First-principles data

Ti2FeCo in #225 / r2SCAN with spin–orbit coupling / spin magnetisation: 0.22 T
Cu5Ge in #12 / DFT-r2SCAN / volume: 12.0 Å³ per atom
Rb3Na3CrBr8 in #12 / r2SCAN+U+rVV10 shifted to the HSE06 gap / refractive index at long wavelengths: 1.64 / electronic permittivity: 2.67 / refractive index at 589 nm: 1.66 / birefringence at long wavelengths: 0.025 / birefringence at 589 nm: 0.026 / Abbe number: 35
BaRu2Sn2B in P4/mmm / DFT-r2SCAN / wavelength (dip in reflectance): 540 nm / reflectance (dip in reflectance): 39 %